{"formula": "TS for the homogeneous vapor-phase exchange of ligands that converts MoF5 and SiH2I2 into MoF4I and SiH2FI", "case": "doublet path", "xc": "ωB97X-D3(BJ)", "breaking Mo–F bond length [Å]": 2.10, "MBO of the breaking Mo–F bond": 0.34, "breaking Si–I bond length [Å]": 2.76, "MBO of the breaking Si–I bond": 0.59, "distance between the Mo and I atoms of the bond being made [Å]": 2.72, "Mayer bond order of the incipient Mo···I bond": 0.85}